Calculated properties

Calculations on AgLiTe (Cmme, No. 67) with HSE06 hybrid DFT yield a mean atomic volume of 28 Å3/atom.
Calculations on YHf2TaO8 (I-4m2) with r2SCAN+D3(BJ) yield a mean atomic volume of 13 Å3/atom.
With r2SCAN meta-GGA, we obtain for TlNaS₂ (R3m, No. 160) a mean atomic volume of 23 Å3/atom.
Calculations on Zr₄CO (P2/m, No. 10) with DFT (PBEsol) yield a mean atomic volume of 16 Å3/atom.